Relaxed structures from a DFT study of Rh on Hf's site in HfZrO4 (P21)

They can include metastable forms and reference structures, such as a clean host or a free molecule. Learned potentials proposed many of the starting structures, and made any amorphous part.

A periodic cell (Hf15O64RhZr16, charge -2, net moment 1 μB), relaxed in HSE06 with forces of up to 0.15 eV/Å left:
96
Lattice="-0.0046 0 10.5321 10.0993 0 5.2652 -0.0023 10.1551 5.266" pbc="T T T"
O 2.184 0.756 1.93
Zr 1.147 2.541 2.42
Zr 3.853 0.022 2.773
O 2.884 3.215 3.309
O 5.223 1.276 3.84
O 0.214 1.301 3.884
O 0.204 6.39 3.875
O 0.189 3.853 4.056
O 2.883 0.716 4.564
O 7.874 0.747 4.565
O 2.93 5.681 4.566
Hf 3.852 2.544 5.083
Hf 1.175 0.03 5.422
Hf 6.208 0.008 5.441
Hf 1.196 5.119 5.46
O 2.161 3.249 5.939
O 7.234 3.267 5.975
O 2.171 7.831 5.958
O 4.836 1.281 6.471
O 4.873 6.326 6.477
O 9.707 1.42 6.644
O 4.87 3.804 6.691
O 2.142 0.71 7.198
O 7.153 0.678 7.219
O 7.226 5.806 7.192
O 2.099 5.623 7.292
Zr 6.233 2.531 7.735
Zr 1.158 2.567 7.733
Zr 1.18 7.612 7.719
Zr 6.235 7.628 7.732
Zr 8.945 0.058 8.041
Zr 3.832 0.008 8.098
Zr 3.864 5.052 8.085
Zr 8.927 5.123 8.086
O 2.887 3.217 8.604
O 7.918 3.293 8.604
O 2.874 8.347 8.586
O 7.943 8.333 8.605
O 0.011 1.426 8.98
O 5.229 1.278 9.119
O 0.173 6.391 9.144
O 5.232 6.353 9.11
O 5.218 3.805 9.343
O 0.191 3.872 9.33
O 0.182 8.93 9.307
O 5.245 8.889 9.305
O 2.894 0.694 9.826
O 7.906 0.762 9.807
O 2.867 5.831 9.839
O 7.918 5.837 9.833
Hf 3.818 2.487 10.368
Hf 8.939 2.568 10.353
Hf 3.872 7.63 10.356
Hf 8.985 7.691 10.357
Hf 6.225 0.015 10.684
Hf 1.162 5.131 10.714
Hf 6.237 5.079 10.697
O 2.186 3.326 11.232
O 7.245 3.28 11.233
O 2.179 8.355 11.227
O 7.249 8.36 11.227
O 4.875 1.268 11.738
O 9.91 1.293 11.695
O 4.862 6.35 11.719
O 9.868 6.36 11.766
O 9.896 3.829 11.938
O 4.856 8.886 11.927
O 9.941 8.913 11.923
O 4.884 3.802 11.955
O 7.225 0.732 12.445
O 2.162 5.821 12.476
O 7.207 5.798 12.461
Zr 6.239 2.549 13.004
Zr 6.237 7.638 12.98
Zr 1.172 7.684 13.012
Zr 8.937 0.038 13.335
Zr 3.851 5.053 13.31
Zr 8.911 5.106 13.342
O 7.883 3.327 13.887
O 2.921 8.284 13.855
O 7.939 8.328 13.853
O 5.237 6.34 14.363
O 0.231 8.948 14.549
O 5.229 3.804 14.598
O 5.272 8.893 14.565
O 7.908 5.842 15.107
Hf 8.949 2.523 15.627
Hf 3.905 7.56 15.594
Hf 8.922 7.661 15.616
Hf 6.238 5.054 15.965
Rh 1.351 9.917 16.105
O 7.228 8.368 16.504
O 9.902 6.412 17.027
O 9.931 3.898 17.201
O 4.838 8.879 17.186
O 9.908 8.93 17.185

A periodic cell (Hf15O64RhZr16, charge -3), relaxed in HSE06 with forces of up to 0.13 eV/Å left:
96
Lattice="-0.0046 0 10.5321 10.0993 0 5.2652 -0.0023 10.1551 5.266" pbc="T T T"
O 2.221 0.793 1.93
Zr 1.188 2.526 2.398
Zr 3.865 0.011 2.78
O 2.876 3.225 3.359
O 5.231 1.269 3.844
O 0.226 1.291 3.867
O 0.204 6.356 3.875
O 0.181 3.837 4.058
O 2.906 5.697 4.544
O 2.883 0.723 4.563
O 7.883 0.761 4.555
Hf 3.875 2.534 5.093
Hf 1.17 0.033 5.418
Hf 1.195 5.09 5.445
O 2.179 3.231 5.958
O 7.259 3.268 5.973
O 2.182 7.923 5.984
O 4.852 1.268 6.471
O 4.854 6.323 6.459
O 9.675 1.322 6.63
O 4.878 3.796 6.698
O 2.157 0.72 7.197
O 7.155 0.662 7.217
O 7.214 5.787 7.193
O 2.113 5.623 7.264
Zr 6.249 2.523 7.73
Zr 1.188 2.568 7.737
Zr 1.165 7.641 7.658
Zr 6.212 7.62 7.724
Zr 3.858 0.011 8.093
Zr 3.862 5.072 8.078
Zr 8.925 5.106 8.084
O 2.89 3.255 8.626
O 7.932 3.265 8.594
O 7.853 8.348 8.621
O 2.854 8.379 8.6
O 0.089 1.345 9.01
O 5.286 1.28 9.124
O 0.157 6.394 9.13
O 5.225 6.356 9.104
O 0.233 3.866 9.332
O 0.166 8.923 9.32
O 5.217 8.895 9.309
O 5.227 3.813 9.353
O 7.926 0.731 9.827
O 2.974 0.766 9.783
O 7.921 5.814 9.815
O 2.845 5.884 9.803
Hf 3.828 2.525 10.374
Hf 8.954 2.54 10.351
Hf 3.845 7.645 10.352
Hf 8.989 7.684 10.374
Hf 6.222 0.008 10.68
Rh 1.218 0.961 10.717
Hf 6.25 5.075 10.703
Hf 1.179 5.17 10.731
Hf 6.228 10.142 10.704
O 7.281 3.27 11.232
O 7.211 8.338 11.219
O 2.164 8.386 11.232
O 2.421 3.62 11.388
O 4.879 1.284 11.736
O 9.914 1.288 11.719
O 4.852 6.333 11.696
O 9.889 6.306 11.734
O 9.918 3.805 11.949
O 4.843 8.876 11.927
O 4.983 3.811 11.999
O 9.795 8.781 12.008
O 7.212 0.707 12.443
O 7.232 5.801 12.455
O 2.162 5.93 12.483
Zr 6.27 2.53 13.016
Zr 6.209 7.612 12.983
Zr 1.138 7.715 13.035
Zr 3.797 5.019 13.258
Zr 8.937 5.103 13.334
Zr 8.934 10.134 13.314
O 7.938 3.294 13.882
O 2.887 8.335 13.863
O 7.873 8.311 13.899
O 5.21 6.317 14.332
O 0.1 8.863 14.465
O 5.242 3.784 14.611
O 5.244 8.888 14.568
O 7.903 5.807 15.102
Hf 8.976 2.538 15.623
Hf 3.845 7.567 15.588
Hf 8.909 7.644 15.611
Hf 6.222 5.057 15.956
O 7.212 8.343 16.504
O 9.876 6.398 17.037
O 9.875 8.928 17.15
O 9.967 3.864 17.18
O 4.837 8.887 17.189
Zr 8.918 10.137 18.606

A periodic cell (Hf15O64RhZr16, charge -4, net moment 1 μB), relaxed in HSE06 with forces of up to 0.17 eV/Å left:
96
Lattice="-0.0046 0 10.5321 10.0993 0 5.2652 -0.0023 10.1551 5.266" pbc="T T T"
O 2.233 0.823 1.915
Zr 1.159 2.482 2.403
O 2.855 3.232 3.342
O 5.197 1.256 3.8
O 0.208 1.241 3.864
O 0.195 6.298 3.878
O 0.165 3.778 4.099
O 2.87 0.689 4.55
O 7.831 0.704 4.563
O 2.92 5.637 4.613
Hf 3.852 2.51 5.073
Hf 1.189 5.016 5.496
O 2.107 7.84 5.95
O 2.18 3.158 6.001
O 7.232 3.235 5.985
O 4.866 1.305 6.439
O 4.873 6.335 6.48
O 9.712 1.357 6.63
O 4.875 3.812 6.701
O 2.138 0.55 7.141
O 7.14 0.637 7.225
O 7.219 5.761 7.206
O 2.111 5.672 7.263
Zr 6.218 2.495 7.724
Zr 1.119 7.588 7.693
Zr 6.241 7.605 7.75
Zr 1.302 2.386 7.854
Zr 3.819 10.145 7.981
Zr 8.914 5.045 8.097
Zr 3.872 5.127 8.064
O 7.918 3.225 8.609
O 2.886 3.449 8.6
O 2.849 8.334 8.555
O 7.877 8.317 8.636
O 0.155 6.324 9.122
O 5.239 6.364 9.143
O 5.197 1.244 9.15
O 5.263 3.82 9.334
O 0.161 8.87 9.278
O 5.207 8.881 9.32
O 2.603 1.28 9.45
O 0.186 3.791 9.385
O 7.904 0.71 9.811
O 7.909 5.802 9.829
O 2.861 5.857 9.849
Hf 3.863 2.603 10.331
Hf 8.943 2.493 10.387
Hf 3.85 7.641 10.368
Hf 8.995 7.654 10.366
Hf 1.156 10.126 10.645
Hf 1.167 5.091 10.709
Hf 6.248 5.089 10.726
Hf 6.167 10.134 10.708
O 7.262 3.273 11.242
O 2.118 8.282 11.186
O 7.197 8.309 11.221
O 2.231 3.369 11.267
O 9.931 1.216 11.687
O 4.864 1.291 11.692
O 9.859 6.254 11.742
O 4.845 6.351 11.733
O 4.804 8.898 11.942
O 9.943 3.729 12.01
O 4.899 3.825 11.976
O 9.802 8.765 11.974
O 7.211 0.716 12.428
O 2.13 5.762 12.484
O 7.214 5.77 12.476
Zr 6.222 2.522 13.005
Zr 1.105 7.612 12.982
Zr 6.208 7.624 12.975
Zr 8.924 5.011 13.336
Zr 3.816 5.057 13.345
Zr 8.947 10.149 13.258
Zr 3.738 10.066 13.526
O 2.93 8.083 13.769
O 7.865 3.278 13.898
O 7.891 8.282 13.88
O 10.036 1.361 14.223
O 5.232 6.312 14.38
O 0.137 8.815 14.426
O 5.294 8.848 14.55
O 5.227 3.776 14.603
O 7.905 5.773 15.117
Hf 8.937 2.446 15.638
Hf 3.878 7.574 15.611
Hf 8.894 7.606 15.594
Rh 2.257 9.766 15.784
Hf 6.223 5.032 15.97
Hf 6.213 10.144 15.951
O 7.236 8.325 16.508
O 9.877 6.351 17.021
O 9.858 8.872 17.122
O 9.939 3.844 17.223
O 4.924 8.861 17.227
Zr 8.918 10.119 18.582

A periodic cell (Hf15O64RhZr16, charge -5), relaxed in HSE06:
96
Lattice="-0.0046 0 10.5321 10.0993 0 5.2652 -0.0023 10.1551 5.266" pbc="T T T"
Zr 1.155 2.621 2.385
O 2.818 3.352 3.387
O 0.256 1.327 3.831
O 5.24 1.291 3.844
O 0.177 6.363 3.885
O 0.154 3.87 4.091
O 2.843 0.706 4.466
O 7.872 0.737 4.571
O 2.935 5.712 4.594
Hf 3.843 2.519 5.041
Hf 1.162 0.04 5.386
Hf 6.181 -0.001 5.414
Hf 1.2 5.131 5.481
O 1.923 7.708 5.759
O 2.178 3.244 5.955
O 7.223 3.264 5.965
O 4.821 1.278 6.457
O 4.821 6.331 6.503
O 9.79 1.42 6.606
O 4.863 3.805 6.721
O 2.156 0.719 7.118
O 7.172 0.691 7.183
O 7.19 5.769 7.211
O 2.104 5.639 7.293
Zr 1.156 7.681 7.636
Zr 6.209 2.532 7.747
Zr 1.196 2.542 7.75
Zr 6.228 7.602 7.77
Zr 3.749 10.011 7.935
Zr 8.982 0.061 7.97
Zr 3.833 0.032 8.112
Zr 3.843 5.059 8.134
Zr 8.904 5.123 8.108
O 2.861 3.279 8.635
O 7.91 3.275 8.6
O 2.926 8.147 8.614
O 7.865 8.349 8.632
O 5.273 1.256 9.087
O 5.238 6.33 9.161
O 0.142 6.416 9.152
O 5.212 8.878 9.319
O 0.155 8.957 9.279
O 5.197 3.786 9.395
O 0.163 3.889 9.363
O 2.816 0.864 9.626
O 7.956 0.767 9.791
O 7.878 5.812 9.838
O 2.863 5.82 9.883
Hf 8.944 2.566 10.36
Hf 3.861 7.62 10.385
Hf 8.962 7.684 10.366
Hf 3.709 2.416 10.476
Hf 6.203 5.053 10.729
Hf 1.125 5.205 10.719
O 7.276 3.3 11.241
O 2.17 3.523 11.226
O 7.156 8.311 11.203
O 2.149 8.361 11.21
O 5.027 1.259 11.64
O 9.93 1.297 11.665
O 4.834 6.332 11.759
O 9.833 6.295 11.767
O 4.832 8.89 11.929
O 4.889 3.79 12.037
O 9.922 3.802 11.979
O 9.65 8.784 11.964
O 2.594 1.354 12.25
O 7.284 0.728 12.431
O 7.192 5.804 12.489
O 2.13 5.877 12.507
Zr 6.232 2.497 13.008
Zr 6.21 7.647 12.989
Zr 1.129 7.717 13.039
Zr 8.963 0.013 13.346
Zr 3.827 5.096 13.345
Zr 8.91 5.095 13.352
O 2.905 8.302 13.841
O 7.871 3.315 13.886
O 7.844 8.368 13.914
O 10.089 1.44 14.222
O 5.222 6.373 14.404
O 0.11 8.873 14.451
O 5.203 3.82 14.63
O 5.221 8.912 14.58
O 7.886 5.83 15.122
Hf 8.94 2.513 15.627
Hf 8.918 7.675 15.594
Hf 3.827 7.626 15.653
Hf 6.289 10.139 15.923
Hf 6.196 5.071 15.982
O 7.267 8.332 16.529
Rh 2.129 9.694 16.669
O 9.848 6.446 17.062
O 9.893 8.952 17.134
O 9.895 3.929 17.21
O 4.986 8.837 17.211

A periodic cell (Hf15O64RhZr16, charge +3, net moment 2 μB), relaxed in DD-RSH-CAM with forces of up to 0.14 eV/Å left:
96
Lattice="-0.0046 0 10.5321 10.0993 0 5.2652 -0.0023 10.1551 5.266" pbc="T T T"
O 2.16 0.709 1.787
Zr 1.159 2.634 2.53
O 2.845 3.304 3.375
O 0.154 1.273 3.802
O 0.157 6.376 3.825
O 5.244 1.266 3.853
O 0.178 3.827 4.068
O 2.808 0.774 4.465
O 7.923 0.757 4.532
O 2.822 5.872 4.519
Hf 3.873 2.53 5.104
Hf 1.179 5.096 5.436
O 2.225 3.332 6.023
O 7.256 3.28 6.001
O 2.129 8.542 5.955
O 4.888 1.244 6.438
O 10.002 1.19 6.438
O 4.895 6.329 6.438
O 4.887 3.789 6.708
O 2.226 5.917 7.134
O 2.228 0.779 7.196
O 7.258 0.765 7.174
O 7.263 5.838 7.152
Zr 6.228 2.529 7.745
Zr 1.196 2.56 7.721
Zr 6.265 7.585 7.715
Zr 1.165 7.596 7.779
Zr 3.87 5.083 8.032
Zr 8.905 5.082 8.055
Zr 3.981 10.094 8.13
O 7.895 3.299 8.637
O 2.843 8.383 8.602
O 7.944 8.366 8.613
O 2.837 3.284 8.672
O 5.059 1.264 9.11
O 0.17 6.337 9.095
O 5.205 6.348 9.072
O 0.228 1.22 9.191
O 0.158 3.79 9.331
O 5.235 3.826 9.333
O 5.23 8.888 9.329
O 0.166 8.886 9.365
O 2.583 0.675 9.821
O 7.843 0.784 9.805
O 2.832 5.83 9.786
O 7.888 5.845 9.791
Hf 8.904 2.541 10.366
Hf 3.91 2.637 10.386
Hf 3.873 7.573 10.351
Hf 8.9 7.594 10.364
Hf 1.186 5.04 10.68
Hf 6.247 5.074 10.693
Hf 1.184 10.132 10.721
Hf 6.269 10.15 10.701
O 2.204 3.259 11.298
O 7.25 3.291 11.271
O 2.255 8.408 11.265
O 7.271 8.379 11.264
O 4.738 1.227 11.728
O 9.922 1.267 11.746
O 4.886 6.338 11.713
O 9.932 6.376 11.735
O 4.874 3.796 11.947
O 4.918 8.864 11.946
O 9.933 8.933 11.921
O 9.936 3.823 11.952
O 7.192 0.742 12.449
O 2.201 5.806 12.413
O 7.247 5.818 12.432
Zr 6.243 2.545 13.015
Zr 1.23 7.57 12.992
Zr 6.257 7.586 12.999
Zr 3.895 10.076 13.224
Zr 3.865 5.08 13.329
Zr 8.911 5.07 13.328
Zr 8.862 10.138 13.383
O 7.906 3.268 13.9
O 2.886 8.335 13.877
O 7.928 8.355 13.886
O 5.199 6.356 14.368
O 5.209 3.806 14.598
O 5.222 8.885 14.6
O 0.192 8.939 14.689
O 7.886 5.833 15.06
Hf 8.905 2.523 15.619
Hf 3.89 7.59 15.605
Hf 8.916 7.58 15.655
Hf 6.239 5.047 15.962
Rh 1.035 10.036 16.032
Hf 6.202 10.133 15.978
O 7.27 8.399 16.52
O 9.946 6.313 16.973
O 9.906 3.759 17.234
O 4.879 8.85 17.224
O 9.972 8.867 17.278
Zr 8.895 10.144 18.59

A periodic cell (Hf15O64RhZr16, charge +2, net moment 3 μB), relaxed in DD-RSH-CAM with forces of up to 0.16 eV/Å left:
96
Lattice="-0.0046 0 10.5321 10.0993 0 5.2652 -0.0023 10.1551 5.266" pbc="T T T"
O 2.131 0.658 1.983
Zr 1.17 2.534 2.46
O 2.842 3.273 3.341
O 0.081 1.282 3.746
O 5.2 1.275 3.817
O 0.179 6.404 3.846
O 0.171 3.832 4.059
O 2.82 0.769 4.541
O 7.841 0.791 4.506
O 2.837 5.862 4.525
Hf 3.854 2.535 5.096
Hf 6.242 0.004 5.403
Hf 1.172 5.087 5.428
O 2.205 8.397 5.916
O 2.214 3.338 5.984
O 7.249 3.265 6.001
O 10.04 1.212 6.294
O 4.879 1.243 6.426
O 4.918 6.304 6.426
O 4.885 3.773 6.716
O 7.246 0.759 7.163
O 2.201 5.849 7.166
O 7.275 5.851 7.154
O 2.196 0.756 7.255
Zr 6.232 2.515 7.737
Zr 1.15 2.57 7.708
Zr 6.25 7.594 7.728
Zr 1.156 7.513 7.889
Zr 3.859 5.05 8.037
Zr 8.924 5.085 8.059
Zr 3.891 10.146 8.087
O 7.872 3.328 8.621
O 2.841 8.361 8.574
O 7.914 8.358 8.635
O 2.831 3.274 8.663
O 5 1.254 9.098
O 0.135 6.339 9.149
O 5.198 6.336 9.062
O 5.222 3.816 9.341
O 0.158 3.852 9.328
O 5.214 8.884 9.316
O 0.143 8.876 9.437
O 7.79 0.803 9.761
O 2.8 5.857 9.775
O 7.905 5.862 9.793
O 2.46 0.657 9.96
Hf 8.903 2.547 10.332
Hf 3.878 7.576 10.342
Hf 3.894 2.64 10.391
Hf 8.923 7.636 10.359
Hf 6.185 0.007 10.705
Hf 1.169 5.048 10.712
Hf 6.265 5.075 10.675
Hf 1.185 10.129 10.713
O 2.216 3.315 11.282
O 7.243 3.3 11.256
O 2.265 8.404 11.282
O 7.306 8.423 11.285
O 9.941 1.262 11.606
O 4.771 1.245 11.699
O 4.894 6.34 11.687
O 9.945 6.388 11.748
O 4.873 3.802 11.942
O 9.903 3.833 11.938
O 4.906 8.861 11.931
O 10.037 8.893 12.07
O 7.198 0.773 12.416
O 2.202 5.844 12.428
O 7.253 5.841 12.412
Zr 6.235 2.545 13.004
Zr 1.226 7.604 13.018
Zr 6.276 7.6 12.97
Zr 3.879 10.072 13.206
Zr 8.893 0.019 13.31
Zr 3.843 5.052 13.312
Zr 8.892 5.075 13.328
Zr 8.847 10.131 13.369
O 7.84 3.36 13.908
O 2.883 8.349 13.919
O 7.932 8.348 13.904
O 10.051 1.437 14.132
O 5.217 6.339 14.325
O 5.186 3.812 14.603
O 5.273 8.881 14.552
O 0.147 9.041 14.775
O 7.869 5.861 15.068
Hf 4.022 7.533 15.546
Hf 8.927 2.51 15.565
Hf 8.888 7.594 15.696
Hf 6.269 5.004 15.966
Rh 1.174 9.965 16.279
O 7.243 8.426 16.542
O 9.935 6.327 17.008
O 9.912 3.761 17.225
O 4.819 8.851 17.182
O 9.972 8.871 17.315

A periodic cell (Hf15O64RhZr16, charge +1, net moment 2 μB), relaxed in DD-RSH-CAM with forces of up to 0.31 eV/Å left:
96
Lattice="-0.0046 0 10.5321 10.0993 0 5.2652 -0.0023 10.1551 5.266" pbc="T T T"
O 2.128 0.625 1.966
Zr 1.172 2.522 2.442
O 2.847 3.259 3.327
O 0.096 1.285 3.76
O 5.2 1.269 3.807
O 0.171 6.393 3.842
O 0.166 3.83 4.057
O 2.822 0.765 4.539
O 7.85 0.78 4.514
O 2.84 5.822 4.534
Hf 3.853 2.532 5.084
Hf 1.166 5.083 5.429
O 2.205 3.318 5.971
O 7.245 3.279 5.989
O 2.192 8.304 5.978
O 10.007 1.22 6.339
O 4.877 1.249 6.421
O 4.896 6.325 6.441
O 4.881 3.787 6.71
O 2.191 0.751 7.248
O 7.237 0.763 7.164
O 2.192 5.816 7.178
O 7.26 5.84 7.157
Zr 6.226 2.521 7.726
Zr 1.156 2.569 7.711
Zr 6.257 7.601 7.733
Zr 1.201 7.568 7.8
Zr 3.865 5.059 8.048
Zr 8.921 5.085 8.054
Zr 3.881 10.125 8.078
O 7.876 3.321 8.613
O 2.861 8.341 8.636
O 7.927 8.364 8.632
O 2.842 3.262 8.652
O 5.02 1.261 9.089
O 5.212 6.341 9.078
O 0.16 6.363 9.125
O 5.226 3.82 9.34
O 0.159 3.859 9.335
O 5.22 8.879 9.338
O 0.156 8.899 9.386
O 7.804 0.804 9.765
O 2.837 5.825 9.803
O 7.902 5.858 9.794
O 2.504 0.632 9.946
Hf 8.901 2.549 10.335
Hf 3.895 2.631 10.387
Hf 3.872 7.581 10.362
Hf 8.931 7.638 10.36
Hf 1.172 5.069 10.708
Hf 6.26 5.083 10.686
Hf 1.182 10.137 10.7
Hf 6.238 10.151 10.674
O 7.241 3.303 11.25
O 2.21 3.307 11.267
O 2.248 8.405 11.284
O 7.293 8.405 11.278
O 9.943 1.269 11.613
O 4.781 1.246 11.691
O 4.894 6.34 11.709
O 9.926 6.374 11.74
O 4.872 3.802 11.944
O 9.905 3.828 11.946
O 4.909 8.866 11.955
O 9.984 8.892 12.015
O 7.208 0.782 12.417
O 2.193 5.844 12.439
O 7.246 5.837 12.428
Zr 6.236 2.55 13.007
Zr 1.209 7.624 13.027
Zr 6.258 7.594 13.003
Zr 3.871 10.075 13.229
Zr 8.898 0.027 13.302
Zr 3.844 5.067 13.323
Zr 8.911 5.094 13.331
Zr 8.864 10.151 13.345
O 7.846 3.36 13.902
O 2.89 8.339 13.884
O 7.919 8.369 13.897
O 10.06 1.434 14.146
O 5.202 6.343 14.347
O 5.188 3.812 14.604
O 5.229 8.883 14.597
O 0.177 9.012 14.725
O 7.875 5.873 15.067
Hf 8.927 2.512 15.574
Hf 3.904 7.571 15.608
Hf 8.912 7.612 15.663
Hf 6.248 5.037 15.957
Hf 6.193 10.151 15.971
Rh 1.18 9.946 16.235
O 7.266 8.421 16.537
O 9.929 6.345 17.001
O 9.918 3.779 17.223
O 4.873 8.864 17.229
O 9.963 8.884 17.282

A periodic cell (Hf15O64RhZr16, net moment 1 μB), relaxed in DD-RSH-CAM with forces of up to 0.26 eV/Å left:
96
Lattice="-0.0046 0 10.5321 10.0993 0 5.2652 -0.0023 10.1551 5.266" pbc="T T T"
O 2.197 0.691 1.91
Zr 1.183 2.518 2.434
O 2.847 3.262 3.337
O 0.126 1.277 3.759
O 5.208 1.262 3.823
O 0.17 6.384 3.843
O 0.167 3.825 4.069
O 2.834 0.762 4.521
O 7.851 0.765 4.528
O 2.847 5.82 4.545
Hf 3.856 2.526 5.096
Hf 1.177 5.078 5.436
O 2.209 3.317 5.973
O 7.249 3.28 5.992
O 2.222 8.338 5.988
O 10.028 1.226 6.337
O 4.873 1.264 6.448
O 4.903 6.328 6.448
O 4.885 3.796 6.718
O 2.186 0.751 7.173
O 7.257 0.768 7.168
O 2.2 5.827 7.181
O 7.257 5.824 7.171
Zr 1.162 2.543 7.716
Zr 6.22 2.523 7.74
Zr 6.259 7.592 7.743
Zr 1.201 7.585 7.782
Zr 3.862 5.047 8.072
Zr 8.919 5.082 8.071
Zr 3.892 10.131 8.065
O 2.839 3.262 8.635
O 7.879 3.312 8.622
O 7.938 8.348 8.632
O 2.863 8.357 8.633
O 5.116 1.243 9.096
O 5.211 6.329 9.088
O 0.159 6.363 9.112
O 0.159 3.851 9.346
O 5.195 3.784 9.361
O 0.166 8.892 9.357
O 5.23 8.875 9.35
O 7.85 0.778 9.773
O 2.825 5.842 9.806
O 7.898 5.853 9.81
O 2.686 0.686 9.885
Hf 8.91 2.539 10.339
Hf 3.823 2.499 10.383
Hf 3.872 7.595 10.373
Hf 8.953 7.652 10.361
Hf 1.17 5.074 10.711
Hf 6.24 5.056 10.691
Hf 1.19 10.14 10.683
Hf 6.226 10.153 10.705
O 2.207 3.323 11.266
O 7.257 3.297 11.256
O 2.225 8.382 11.269
O 7.291 8.403 11.277
O 9.945 1.266 11.615
O 4.864 1.25 11.721
O 4.886 6.338 11.71
O 9.932 6.37 11.737
O 4.879 3.793 11.971
O 9.916 3.82 11.958
O 4.887 8.88 11.982
O 10.004 8.901 11.974
O 7.243 0.77 12.423
O 2.189 5.837 12.449
O 7.24 5.831 12.434
Zr 6.232 2.538 13.003
Zr 1.197 7.632 13.028
Zr 6.244 7.607 12.999
Zr 8.912 0.01 13.311
Zr 3.849 5.057 13.322
Zr 8.904 5.086 13.331
Zr 3.804 10.114 13.335
Zr 8.899 10.147 13.314
O 7.855 3.349 13.905
O 2.89 8.319 13.888
O 7.923 8.368 13.885
O 10.063 1.421 14.16
O 5.205 6.338 14.348
O 5.191 3.805 14.618
O 5.24 8.867 14.617
O 0.222 8.992 14.682
O 7.879 5.865 15.076
Hf 8.926 2.505 15.588
Hf 3.913 7.573 15.617
Hf 8.917 7.613 15.647
Hf 6.248 5.036 15.964
Hf 6.224 10.144 15.97
Rh 1.257 9.976 16.186
O 7.273 8.396 16.538
O 9.925 6.346 17.001
O 9.917 3.783 17.235
O 4.893 8.862 17.24
O 9.953 8.885 17.254

A periodic cell (Hf15O64RhZr16, charge -1), relaxed in DD-RSH-CAM with forces of up to 0.12 eV/Å left:
96
Lattice="-0.0046 0 10.5321 10.0993 0 5.2652 -0.0023 10.1551 5.266" pbc="T T T"
O 2.186 0.682 1.94
Zr 1.169 2.513 2.413
O 2.853 3.244 3.328
O 0.148 1.284 3.783
O 5.208 1.268 3.827
O 0.173 6.379 3.843
O 0.167 3.828 4.068
O 2.852 0.746 4.543
O 7.843 0.764 4.536
O 2.863 5.783 4.548
Hf 3.854 2.526 5.094
Hf 6.215 0.001 5.446
Hf 1.181 5.075 5.436
O 2.197 3.297 5.965
O 7.253 3.285 5.987
O 2.22 8.205 5.962
O 9.938 1.287 6.407
O 4.901 6.331 6.447
O 4.867 1.277 6.457
O 4.884 3.805 6.712
O 2.173 0.742 7.177
O 7.236 0.756 7.177
O 2.184 5.78 7.199
O 7.251 5.824 7.172
Zr 1.157 2.537 7.722
Zr 6.222 2.53 7.737
Zr 6.25 7.6 7.739
Zr 1.213 7.589 7.757
Zr 8.921 0.018 8.033
Zr 3.866 5.047 8.08
Zr 8.92 5.09 8.069
Zr 3.883 10.144 8.059
O 2.845 3.264 8.618
O 7.892 3.304 8.614
O 7.927 8.343 8.628
O 2.869 8.356 8.625
O 5.179 1.253 9.099
O 5.215 6.336 9.091
O 0.161 6.37 9.109
O 0.165 3.859 9.349
O 0.17 8.904 9.345
O 5.23 8.879 9.346
O 5.197 3.788 9.357
O 7.873 0.773 9.781
O 2.833 5.845 9.812
O 7.898 5.843 9.811
O 2.792 0.703 9.856
Hf 8.918 2.542 10.345
Hf 3.803 2.467 10.362
Hf 3.873 7.606 10.377
Hf 8.951 7.65 10.363
Hf 1.167 5.09 10.714
Hf 6.235 5.055 10.695
Hf 1.188 10.147 10.685
O 7.259 3.295 11.249
O 2.208 3.326 11.257
O 2.209 8.373 11.257
O 7.278 8.397 11.266
O 9.944 1.271 11.622
O 4.874 1.26 11.727
O 4.882 6.341 11.707
O 9.928 6.358 11.731
O 4.896 3.802 11.982
O 9.916 3.817 11.959
O 4.881 8.884 11.976
O 9.976 8.883 11.981
O 7.244 0.767 12.425
O 7.242 5.836 12.433
O 2.184 5.838 12.456
Zr 6.236 2.542 13.006
Zr 1.188 7.648 13.031
Zr 6.24 7.618 12.994
Zr 8.915 0.013 13.324
Zr 3.847 5.051 13.316
Zr 8.906 5.088 13.332
Zr 3.796 10.137 13.38
O 7.851 3.361 13.899
O 2.894 8.311 13.874
O 7.919 8.374 13.877
O 10.051 1.432 14.16
O 5.214 6.331 14.34
O 5.193 3.804 14.622
O 5.244 8.874 14.612
O 0.198 8.965 14.666
O 7.883 5.872 15.078
Hf 8.936 2.505 15.601
Hf 3.91 7.572 15.608
Hf 8.92 7.629 15.63
Hf 6.248 5.04 15.959
Hf 6.229 10.154 15.964
Rh 1.253 9.916 16.215
O 7.268 8.393 16.532
O 9.921 6.372 17
O 9.928 3.828 17.23
O 4.888 8.871 17.233
O 9.944 8.899 17.246
